With r²SCAN+rVV10, we obtain for Ba2LaInTe5 (barium lanthanum indium telluride) in Cmc21, no. 36 an In 5s-band center vs. VBM (occupied states) of -5.82 eV, an occupation n_5p per In atom of 1.8, an occupation n_5s per Te atom of 1.8, a Te 5s-band center vs. VBM (occupied states) of -10.01 eV, an occupation n_5p per Te atom of 4.8 and a Te 5p-band center vs. VBM (occupied states) of -1.53 eV.

With r²SCAN+rVV10, we obtain for Ag3TeS3I in R3m, no. 160 a S 3p-band center vs. VBM (occupied states) of -3.06 eV, an occupation n_5p per I atom of 5.5 and an I 5p-band center vs. VBM (occupied states) of -1.78 eV.

Calculations on K2AsBr5 in I4mm with r²SCAN+rVV10 yield a Br 4p-band center vs. VBM (occupied states) of -1.66 eV.

Calculations on Rb2PaS3 (rubidium protactinium sulfide) in C2/m, no. 12 with r²SCAN+rVV10 yield a S 3p-band center vs. VBM (occupied states) of -3.18 eV.

With r²SCAN+rVV10, we obtain for Cs3Ca2InCl9 (cesium calcium indium chloride) in P-3m1, no. 164 a Cl 3p-band center vs. VBM (occupied states) of -4.01 eV.

Calculations on CaCe2Te4 (calcium cerium telluride) in I-42d, no. 122 with r²SCAN+rVV10 yield a Te 5p-band center vs. VBM (occupied states) of -2.35 eV.

Calculations on Rb2ThI5Cl in I4mm with r²SCAN+rVV10 yield an I 5p-band center vs. VBM (occupied states) of -1.35 eV, an occupation n_3p per Cl atom of 5.4 and a Cl 3p-band center vs. VBM (occupied states) of -2.66 eV.

Calculations on BaSn3S4 (barium tin sulfide) in Cmcm, no. 63 with r²SCAN+rVV10 yield a S 3p-band center vs. VBM (occupied states) of -3.18 eV.

Calculations on Cs5GaBr6 (cesium gallium bromide) in C2/m, no. 12 with r²SCAN+rVV10 yield a Br 4p-band center vs. VBM (occupied states) of -1.16 eV.

With r²SCAN+U+rVV10, we obtain for Cs2InVBr6 (cesium indium vanadium bromide) in Fm-3m, no. 225 a V 3d-band center vs. VBM (occupied states) of -2.45 eV, an occupation n_4p per Br atom of 5.5 and a Br 4p-band center vs. VBM (occupied states) of -2.82 eV.

With r²SCAN+rVV10, we obtain for KHg2SeBr8 in P-1, no. 2 a Br 4p-band center vs. VBM (occupied states) of -1.85 eV.

Calculations on HgNpGeI6 in P312, no. 149 with r²SCAN+rVV10 yield a Ge 4s-band center vs. VBM (occupied states) of -7.14 eV, an occupation n_4p per Ge atom of 1.9, an occupation n_5p per I atom of 5.1 and an I 5p-band center vs. VBM (occupied states) of -2.61 eV.

Calculations on Tl2PdAs2Se6 in P-3, no. 147 with r²SCAN+rVV10 yield an As 4s-band center vs. VBM (occupied states) of -10.92 eV, an occupation n_4p per As atom of 2.9, an occupation n_4p per Se atom of 4.3 and a Se 4p-band center vs. VBM (occupied states) of -2.76 eV.

With r²SCAN+rVV10, we obtain for CsPHS3 in Cm a S 3p-band center vs. VBM (occupied states) of -2.41 eV.

With r²SCAN+rVV10, we obtain for RbGdMnTe3 (rubidium gadolinium manganese telluride) in Cmcm, no. 63 a Mn 3d-band center vs. VBM (occupied states) of -2.85 eV, an occupation n_5s per Te atom of 1.8, a Te 5s-band center vs. VBM (occupied states) of -10.20 eV, an occupation n_5p per Te atom of 4.8 and a Te 5p-band center vs. VBM (occupied states) of -1.72 eV.

Calculations on GeTeBr in C2/m, no. 12 with r²SCAN+rVV10 yield a Te 5p-band center vs. VBM (occupied states) of -3.03 eV, an occupation n_4p per Br atom of 5.3 and a Br 4p-band center vs. VBM (occupied states) of -2.86 eV.

Calculations on RbPbRhCl6 (rubidium lead rhodium chloride) in P312, no. 149 with r²SCAN+rVV10 yield a Rh 4d-band center vs. VBM (occupied states) of -2.31 eV, an occupation n_3p per Cl atom of 5.4 and a Cl 3p-band center vs. VBM (occupied states) of -2.68 eV.

Calculations on Cs2AsS5 in P-1, no. 2 with r²SCAN+rVV10 yield a S 3p-band center vs. VBM (occupied states) of -2.25 eV.

Calculations on K2Mg3GeAs4 in C222, no. 21 with r²SCAN+rVV10 yield an As 4s-band center vs. VBM (occupied states) of -9.98 eV, an occupation n_4p per As atom of 4.4 and an As 4p-band center vs. VBM (occupied states) of -1.91 eV.

Calculations on Ag4PbCl6 in Cm with r²SCAN+rVV10 yield a Cl 3p-band center vs. VBM (occupied states) of -2.78 eV.

With r²SCAN+rVV10, we obtain for CdSnSbP in Cc a Sb 5s-band center vs. VBM (occupied states) of -9.19 eV, an occupation n_5p per Sb atom of 3.8, a Sb 5p-band center vs. VBM (occupied states) of -2.32 eV, an occupation n_3p per P atom of 4.1 and a P 3p-band center vs. VBM (occupied states) of -3.00 eV.

With r²SCAN+rVV10, we obtain for CsNaTl2Cl4 (cesium sodium thallium chloride) in Imma, no. 74 a Cl 3p-band center vs. VBM (occupied states) of -1.93 eV.

With r2SCAN meta-GGA, we obtain for RbLu2CuSe3S in Cmcm, no. 63 a Cu 3d-band center vs. VBM (occupied states) of -1.88 eV, an occupation n_4p per Se atom of 4.8, a Se 4p-band center vs. VBM (occupied states) of -2.72 eV, an occupation n_3p per S atom of 4.9 and a S 3p-band center vs. VBM (occupied states) of -3.35 eV.

With r²SCAN+rVV10, we obtain for BaYb2I6 (barium ytterbium iodide) in P-31m, no. 162 an I 5p-band center vs. VBM (occupied states) of -4.35 eV.